delta-Al3Ni2 in P-3m1, +4.5% shear strain between [1-100] and [11-20] by r2SCAN meta-GGA => electronic DOS in a window of about ±0.2 eV centered on the Fermi energy 0.241 states/eV per atom, strain energy 7.666 meV atom⁻¹, shear stress component 4.077 GPa
ZrCo₂Si₂ in I4/mmm, tetragonal by DFT (PBEsol) => V/N 13.1 Å³ per atom
Ga4Al3InAs6Sb2 in Cm by HSE06 hybrid DFT => a 14.32 Å, b 8.272 Å, lattice parameter c 8.270 Å, ρ_calc 4.841 g/cm^3, average nearest-neighbor distance ⟨dNN⟩ 2.505 Å, lattice parameter β (conventional cell) 125.2 °
TaTi₃C₂Si₂ in Pmm2, orthorhombic by PET-OMat-S (machine-learned potential) => ΔHf -0.32 eV per atom
CoPt₃Ni₄ in Imm2, orthorhombic, +1% biaxial strain in the (100) plane by DFT (PBEsol) => net magnetization 0.72 Bohr magnetons per atom
Al₆Si₅ in R3̄c, rhombohedral by MN12-SX => calculated energy band gap 1.08 eV
C51H33Cl3O4S4 in P1, at 2 GPa by GW (G0W0@PBEsol) => calculated smallest valence-to-conduction band gap at the same k-point 4.366 eV
ScRhIn₅ in P4/mmm, tetragonal, +1% uniaxial strain along [100] by r2SCAN meta-GGA => lattice parameter c 7.277 Å, ρ_calc 7.798 g/cm^3, average nearest-neighbor distance ⟨dNN⟩ 2.851 Å, shortest In–X distance (X in the first shell) 2.731 Å, first-shell In bond distance (max.) 3.250 Å, average strain perpendicular to the loading direction -0.240 %